Calculated properties

the reaction MoO2F* → MoO2* + F* on Mo(110) precovered with 7.1 C per nm², 1.12 nm² cell / rev-vdW-DF2 (remark: this method missed its lab check on clean surfaces' barriers; the layer has a lower arrangement that the search missed; the barrier may be too high, as the path starts above the reactants' lowest state; the surface itself rearranges; the search may have missed a lower arrangement of the layer; may include a further rebuilding of the surface; DFT didn't follow the whole path) / ΔE_TS relative to the clean surface (gas-phase reference for both) -0.56 eV